{"formula": "ordered Y3Sc0.5In0.5N4", "sg": "No. 10", "case": "(001) biaxial strain, ε = +0.5%", "xc": "PET-OMat-S (machine-learned potential)", "energy relative to the unstrained cell [meV/atom]": 0.781, "mean in-plane stress, positive in tension [GPa]": 1.758}
{"formula": "ScLuTi2O6", "sg": "No. 164", "case": "(10-10) biaxial strain, ε = +0.8%", "xc": "SevenNet-l3i5 (machine-learned potential)", "energy relative to the unstrained cell [meV/atom]": 1.180, "mean in-plane stress, positive in tension [GPa]": 1.951}
{"formula": "Mo3Fe3Sn2", "sg": "Amm2", "case": "+1.2% uniaxial strain along [001]", "xc": "MACE-MPA-0 (machine-learned potential)", "energy relative to the unstrained cell [meV/atom]": 0.615, "uniaxial stress, positive in tension [GPa]": 1.087}
{"formula": "rutile-type ZrO2", "sg": "P42/mnm", "case": "-2.25% biaxial strain in the (001) plane, other dimensions held", "xc": "PBE", "energy relative to the unstrained cell [meV/atom]": 17.99, "mean in-plane stress, positive in tension [GPa]": -10.32}
{"formula": "ordered AlTe0.25Se0.5S0.25", "sg": "No. 156", "case": "(0001) biaxial strain, ε = +0.75%", "xc": "PBE+D2", "energy relative to the unstrained cell [meV/atom]": 0.996, "mean in-plane stress, positive in tension [GPa]": 0.837}
{"formula": "CoFeNi2", "sg": "No. 99", "case": "ε_[001] = +2%, uniaxial", "xc": "EAM (force field)", "energy relative to the unstrained cell [meV/atom]": 1.005, "uniaxial stress, positive in tension [GPa]": 1.616}
{"formula": "Ga6P2As3Sb", "sg": "No. 8", "case": "sheared by +2.25% between the [100] and [010] axes", "xc": "SevenNet-l3i5 (machine-learned potential)", "energy relative to the unstrained cell [meV/atom]": 0.972, "shear stress [GPa]": 0.591}
{"formula": "GaAl3N4", "sg": "P-43m", "case": "-1% biaxial strain in the (001) plane", "xc": "r2SCAN", "energy relative to the unstrained cell [meV/atom]": 1.589, "mean in-plane stress, positive in tension [GPa]": -3.040}
{"formula": "ordered In0.6Al0.4P", "sg": "No. 160", "case": "(0001) biaxial strain, ε = +1.2%", "xc": "MACE-MPA-0 (machine-learned potential)", "energy relative to the unstrained cell [meV/atom]": 3.468, "mean in-plane stress, positive in tension [GPa]": 1.884}
{"formula": "C3Si2", "sg": "R3m", "case": "-3% biaxial strain in the (11-20) plane, other dimensions held", "xc": "GFN1-xTB (tight binding)", "energy relative to the unstrained cell [meV/atom]": 35.35, "mean in-plane stress, positive in tension [GPa]": -19.75}
{"formula": "ZrPtSi2", "sg": "No. 31", "case": "+3% (001) biaxial strain, out-of-plane dimension fixed", "xc": "MACE-MPA-0 (machine-learned potential)", "energy relative to the unstrained cell [meV/atom]": 28.21, "mean in-plane stress, positive in tension [GPa]": 8.739}
{"formula": "ordered W0.875Mo0.125", "sg": "No. 115", "case": "ε_[110] = +1%, uniaxial", "xc": "GFN1-xTB (tight binding)", "energy relative to the unstrained cell [meV/atom]": 0.833, "uniaxial stress, positive in tension [GPa]": 1.385}
{"formula": "α-Sn", "sg": "Fd-3m", "case": "+1% biaxial strain in the (001) plane", "xc": "GFN1-xTB (tight binding)", "energy relative to the unstrained cell [meV/atom]": 1.286, "mean in-plane stress, positive in tension [GPa]": 0.570}
{"formula": "BaFe2HfO6", "sg": "No. 146", "case": "(0001) biaxial strain, ε = -3.6%", "xc": "PET-OMat-S+D3(BJ) (machine-learned potential)", "energy relative to the unstrained cell [meV/atom]": 33.60, "mean in-plane stress, positive in tension [GPa]": -12.38}
{"formula": "PbSnAs2", "sg": "No. 160", "case": "(0001) biaxial strain, ε = +1.6%", "xc": "optB86b-vdW", "energy relative to the unstrained cell [meV/atom]": 3.511, "mean in-plane stress, positive in tension [GPa]": 1.011}
{"formula": "Si2GeO6", "sg": "No. 21", "case": "ε_[100] = +0.8%, uniaxial", "xc": "PBEsol", "energy relative to the unstrained cell [meV/atom]": 0.300, "uniaxial stress, positive in tension [GPa]": 0.947}
{"formula": "Ba2ZrTiO6", "sg": "P4/mmm", "case": "+1% uniaxial strain along [001]", "xc": "PET-MAD-S 1.6+D3(BJ) (machine-learned potential)", "energy relative to the unstrained cell [meV/atom]": 1.142, "uniaxial stress, positive in tension [GPa]": 2.637}
{"formula": "Ag3Cu9Sn4", "sg": "Pm", "case": "+4.5% uniaxial strain along [001]", "xc": "SevenNet-l3i5 (machine-learned potential)", "energy relative to the unstrained cell [meV/atom]": 4.056, "uniaxial stress, positive in tension [GPa]": 1.801}
{"formula": "Mg2CdZn3O6", "sg": "P3m1", "case": "+2% biaxial strain in the (11-20) plane", "xc": "PBE", "energy relative to the unstrained cell [meV/atom]": 6.807, "mean in-plane stress, positive in tension [GPa]": 5.275}
{"formula": "Sc2In3AlN6", "sg": "No. 6", "case": "ε_[100] = +2%, uniaxial", "xc": "SevenNet-l3i5 (machine-learned potential)", "energy relative to the unstrained cell [meV/atom]": 1.069, "uniaxial stress, positive in tension [GPa]": 0.385}
{"formula": "wurtzite InSb", "sg": "P63mc", "case": "+3% biaxial strain in the (11-20) plane, other dimensions held", "xc": "PET-OMat-S (machine-learned potential)", "energy relative to the unstrained cell [meV/atom]": 16.39, "mean in-plane stress, positive in tension [GPa]": 2.224}
{"formula": "Hf2TiWSi8", "sg": "No. 21", "case": "sheared by +3.38% between the [001] and [100] axes", "xc": "PET-OMAD-S (machine-learned potential)", "energy relative to the unstrained cell [meV/atom]": 5.098, "shear stress [GPa]": 3.345}
{"formula": "Pb3SnSe4", "sg": "No. 123", "case": "uniaxially strained by +2.4% along [110], zero transverse strain", "xc": "PBE", "energy relative to the unstrained cell [meV/atom]": 5.332, "uniaxial stress, positive in tension [GPa]": 2.358}
{"formula": "In6P5As", "sg": "No. 6", "case": "(001) biaxial strain, ε = +1%", "xc": "PBEsol", "energy relative to the unstrained cell [meV/atom]": 2.107, "mean in-plane stress, positive in tension [GPa]": 1.308}